formula; symmetry; case; theory; remark; result
NaGaCr2O8; C2/m; (100)-plane biaxial strain: +3.6%; PBEsol; -; "energy relative to the unstrained cell 9.817 meV/atom; mean in-plane stress, positive in tension 3.317 GPa"
ZrMoSi; Pnma; (001)-plane biaxial strain: +0.75%; PET-OMat-S (machine-learned potential); -; "energy relative to the unstrained cell 2.015 meV/atom; mean in-plane stress, positive in tension 2.533 GPa"
gamma′-Ni3Al; Pm-3m; +0.8% axial strain in the [111] direction; EAM (force field); -; "energy relative to the unstrained cell 0.693 meV/atom; uniaxial stress, positive in tension 2.513 GPa"
V2Cu3Ni3; Pmmm; +3.6% strain along [010], no Poisson relaxation; PBEsol; doubtful; energy relative to the unstrained cell 9.641 meV/atom
ordered InTe0.5Se0.5; Fmmm; (010)-plane biaxial strain: -2.25%; PBEsol; -; "energy relative to the unstrained cell 6.730 meV/atom; mean in-plane stress, positive in tension -1.621 GPa"
PbSnSe2; Amm2; +1% axial strain in the [010] direction; rev-vdW-DF2; -; "energy relative to the unstrained cell 0.420 meV/atom; uniaxial stress, positive in tension 0.574 GPa"
Ga2Al5P4As3; R3m; (10-10)-plane biaxial strain: +0.5%; PET-OMAD-S (machine-learned potential); -; "energy relative to the unstrained cell 0.443 meV/atom; mean in-plane stress, positive in tension 0.691 GPa"
Li6PO5I; F-43m; +3% biaxial strain in the (001) plane, other dimensions held; MS0; -; "energy relative to the unstrained cell 7.161 meV/atom; mean in-plane stress, positive in tension 4.144 GPa"
C4H5NO4S; P-1; +1% biaxial strain in the (100) plane; PET-MAD-S 1.6+D3(BJ) (machine-learned potential); -; "energy relative to the unstrained cell 0.117 meV/atom; mean in-plane stress, positive in tension 0.187 GPa"
Pd2CuIn; P4/mmm; (110)-plane biaxial strain: -1%; PET-OMat-S (machine-learned potential); -; "energy relative to the unstrained cell 2.059 meV/atom; mean in-plane stress, positive in tension -2.100 GPa"
Si6CSn4Ge; P1; (010)-plane biaxial strain: -1.5%; r²SCAN; -; "energy relative to the unstrained cell 5.531 meV/atom; mean in-plane stress, positive in tension -2.679 GPa"
ordered Mg0.25Hg0.75S; R3m; (11-20)-plane biaxial strain: +4.5%; SevenNet-0 (machine-learned potential); -; "energy relative to the unstrained cell 23.66 meV/atom; mean in-plane stress, positive in tension 3.307 GPa"